Simulation summary

the aqueous cleavage of the Sn-O bond of Sn(CH3)(OH)2-OSn(OH)2CH3 (a cluster model of a tin-oxo resist) by HBr, 3 further explicit waters, etchant at 1 mol/L, its parts already together, a path on which the metal first binds the new group; PBE0-D3(BJ)/SMD//B3LYP-D4 (remark: this method missed its lab check; the change with temperature is unreliable; rough, as its top isn't a saddle; the metal has fewer neighbors than in many solids, so may react far more easily than its film; the metal may hold too few waters; ωB97M-V's barriers on metals are below measured ones; forms with a further bridge, which can be much lower, were left out); log10 of the Eyring rate per bond in s⁻¹ (80 °C, 1 mol/L of preassociated etchant): 6.7
Ru(0001), with a full layer of H in fcc hollows, F atom (in CHF3, which has no bond to the surface; bonded to C; one of 3 alike) of reacted CF3 (turned into CHF3 (with H from the slab, with no bond to the surface)), coverage 0.99 per nm²; r2SCAN on r2SCAN+rVV10 geometries (remark: other products may be lower); Bader charge of F (ground state): -0.67 e; Bader charge of F (with the core hole, counting its charge): 0.05 e; adsorbate's gain of Bader electrons with the core hole (which overstates the charge transfer): 0.14
amorphous phase of In-Ga-Zn-O with 2:1:1 cation stoichiometry, O atom (bonded to 3 In and 1 Zn at 2.10 to 2.15 Å), quenched, defect-free, sample ID 7; LAK on r2SCAN geometries (remark: such values missed their lab check; a learned potential made the glass; the sign means little, as η is near 1); quadrupole coupling C_Q of ¹⁷O: 2.45 MHz
non-crystalline InGaZnO4, Zn atom (bonded to 4 O; 2.63 Å from the defect) at an O vacancy holding two H (charge +2; as one H on metal and a hydroxyl; the missing O was bonded to 1 In, 1 Ga and 1 Zn; nearest metals Ga at 1.8 Å, In at 2.4 Å, Zn at 2.5 Å, Zn at 3.0 Å and Ga at 3.6 Å); r2SCAN (remark: such values missed their lab check; a learned potential made the glass; the sign means little, as η is near 1); quadrupole coupling C_Q of ⁶⁷Zn: -12.2 MHz; field-gradient asymmetry η: 0.98
monoclinic HfO2 (P21/c), interstitial H next to interstitial N, charge +1, spin 1/2, about C1 symmetry, nucleus: Hf with 7 O at 2.07 to 2.29 Å and 1 N at 2.69 Å, 2.69 Å from the atom with the most spin; HSE06 (remark: this charge is never the stable one); net spin on the atom (in its Voronoi cell): -0.002 electrons; net d spin on the atom (in its PAW sphere): -0.002 electrons
free-standing (112) slab of tetragonal (P42/nmc) ZrO2 with 8 cation layers, 3.6 × 3.6 × 5.2 Å cell setting, -1.5% equibiaxial strain, adsorbate-free; r2SCAN+rVV10 (remark: not checked against measurements); spacing between cation layers 1 and 2 (counted from the surface, mean of both faces): 1.588 Å; spacing between cation layers 2 and 3 (counted from the surface, mean of both faces): 1.969 Å; spacing between cation layers 3 and 4 (counted from the surface, mean of both faces): 1.853 Å; spacing between cation layers 4 and 5 (counted from the surface, mean of both faces): 1.823 Å
gaseous iPr-amd, name: the neutral radical of the N,N'-diisopropylacetamidinato ligand; binary-encounter-Bethe (BEB) theory on Hartree-Fock orbitals with an ωB97M-V threshold; peak total electron-impact ionization cross section: 23.5 Å²
reaction Mo((CH3)3CN)2(N(CH3)2)2* → Mo((CH3)3CN)2(CH3NCH2)(N(CH3)2)* + H* on Mo(110) precovered with 24.0 B per nm², 1.75 nm² surface supercell; rev-vdW-DF2 (remark: this method missed its lab check on clean surfaces' barriers; the barrier may be too high, as the path starts above the reactants' lowest state; the search may have missed a lower arrangement of the layer); activation barrier from the adsorbed reactant: 1.66 eV; reverse activation barrier from the separately adsorbed products: 2.07 eV; energy of the transition state relative to the gas-phase reactant: -2.27 eV
a-SiO2 functionalized with OH at 4.1 groups/nm², adsorbed product of the step O-H* + SiH3(NSi2H6) → O-SiH2(NSi2H6)* + H2, surface coverage 0.69 nm⁻²; r2SCAN on r2SCAN+rVV10 geometries (remark: one small patch, and a learned potential made the glass; the surface is metastable, as it has a lower form; the product may have lower forms); shift of the vacuum level by the adsorbate (relative to the adsorbate-free surface): -0.13 eV
wurtzite AlN, point defect Ge_Al, charge 0, spin 1/2, about Cs symmetry, nucleus: Al with 4 N at 1.89 to 1.90 Å, 5.22 Å from the atom with the most spin, mean of 2 alike; DD-PBE0 on HSE06 geometries (remark: this charge is never the stable one); quadrupole coupling eQVzz/h of ²⁷Al: 1.85 MHz; net spin on the atom (in its Voronoi cell): 0.003 electrons
Al5Mo (R-3c); PBEsol + Boltzmann transport (remark: the same calculation in r2SCAN missed its lab check); electron mean free path at 295 K, as ρλ over the phonon-limited resistivity (along a): 11.1 nm; electron mean free path at 295 K, as ρλ over the phonon-limited resistivity (along c): 9.81 nm; current-weighted electron mean free path at 295 K (along a): 12.1 nm; current-weighted electron mean free path at 295 K (along c): 11.5 nm
Si(111), with one CH3 on each top Si atom, etch step (*Si)3Si(CH3) + H2O(g) + H2O(g) → (*Si)2Si(CH3)(OH) + *SiH + H2O(g) (H2O breaking the Si-Si back bond, with a second H2O as the proton's relay), 1.15 nm² cell; HSE06-D3(BJ)//r2SCAN+rVV10 with a CCSD(T) cluster correction (remark: not checked against measurements); co-adsorption energy of both molecules before reaction (negative if bound): -0.42 eV; reaction energy (from the separated reactants to the separated products): 0.90 eV; reaction energy (from the separated reactants to the adsorbed products, before desorption): 0.61 eV; desorption energy of the gaseous product: 0.28 eV
TaCl3* + NH2* formation from Ta(NH2)Cl3* on the (10-11) plane of ε-TaN with a terminating N layer; rev-vdW-DF2; Ta-N distance in the transition state (breaking bond): 3.35 Å; magnitude of the transition state's imaginary frequency (rigid slab): 101 cm-1; net Bader charge on the adsorbate in the transition state: -0.57 e; zero-point correction to the forward barrier: -0.06 eV
wurtzite ZnO (P63mc), Sb on Zn's site; r2SCAN with HSE06 band edges (remark: a further charge may be stable); highest stable charge: 3 e; lowest stable charge: 0.00 e
Zn/V co-substituted wurtzite AlN with cation-site fractions of 25% Zn and 12.5% V, σ = 0, single SQS configuration, Al30Zn12V6N48; r2SCAN (remark: the same calculation in HSE06 missed its lab check); calculated band gap (counting any defect levels): 0.18 eV
adsorbed CH2CHCH on Co(0001); RPBE//rev-vdW-DF2 (remark: the same calculation in rev-vdW-DF2 missed its lab check); formation energy (against CH4(g) and H2(g)): 3.81 eV
periodic stack of TiO2 and SnO2 (100) layers sharing one rutile lattice, repeat unit of 3 + 1 cation layers, cell fully relaxed in P2, parent rutile coordinate system; PBEsol (remark: the same calculation in PBEsol on the r2SCAN+rVV10 structure missed its lab check); optical permittivity along a: 6.11; optical permittivity along b: 6.27; optical permittivity along c: 7.24
vapor-phase H2O addition to MoO2Cl2 producing MoO(OH)2Cl2; CCSD(T)//ωB97X-D3(BJ) (remark: not checked against measurements; its basis overbinds saddles with such heavy atoms, so the barrier is probably too low); activation enthalpy at 298 K (from separated reactants, singlet path): 84.0 kJ/mol
atomic O adsorbed on Ir(111); rev-vdW-DF2; shortest bond from adsorbate O to surface Ir: 2.05 Å
SiN(C(CH3)(NCH3))(CH3) adsorbed on Si-terminated MnP-type RhSi(011) (axes b < a < c); RPBE//rev-vdW-DF2 (remark: the same calculation in rev-vdW-DF2 missed its lab check); formation energy (against CH4(g), NH3(g), SiH4(g) and H2(g)): 3.85 eV
the reaction SiIN(C(CH3)(NCH3))(CH3)* → SiN(C(CH3)(NCH3))(CH3)* + I* on Ni-terminated δ-Ni2Si(100) (axes b < a < c); RPBE//rev-vdW-DF2 (remark: an adsorbate has partly split); activation barrier from the adsorbed reactant: 0.02 eV
Ti-alloyed polar Pca2₁ ZrO2 with Ti on 6.25% of cation sites, (001) film, equibiaxial strain -2%, one SQS realization, cell contents Zr30Ti2O64; r2SCAN+rVV10; mean Bader charge of Ti: 2.35 e; mean Bader charge of Zr: 2.69 e; mean Bader charge of O: -1.33 e
Al(N(CH3)2)2Br(ads) on aluminum-terminated γ-TiAl(110); optB88-vdW//rev-vdW-DF2 (remark: the same calculation in rev-vdW-DF2 missed its lab check); adsorption energy (negative if bound): -2.91 eV; formation energy (against Al(s), HBr(g), CH4(g), NH3(g) and H2(g)): -1.03 eV
the transition state of the gas-phase ligand exchange Mo(N(CH3)2)4 + BH3 → MoH(N(CH3)2)3 + BH2N(CH3)2, singlet path, step 2 of 2; ωB97X-D3(BJ); Mo-N distance (bond that the reaction breaks): 3.41 Å; Mo-N Mayer bond order (bond that the reaction breaks): 0.00; B-H distance (bond that the reaction breaks): 2.27 Å; B-H Mayer bond order (bond that the reaction breaks): 0.07; Mo-H distance (bond that the reaction forms): 1.71 Å; Mo-H Mayer bond order (bond that the reaction forms): 0.92